Simulation summary

When S substituting for O (site 4 of 4) in Ti3VO8 (P2/m) (1 in 32) is calculated with r2SCAN+D3(BJ), the net μ_spin per cell is 4 μB and the largest local spin magnetic moment μ_spin is 0.867 μB.

We ran MS1 on substitutional Pb on the Tl site (Pb(Tl)) (site 1 of 2) in Tl₆SBr₄ (#128) (1 out of 24) (remark: doubtful) and found that its net μ_spin per cell is 0.496 μB and its largest local spin magnetic moment μ_spin is 0.049 μB.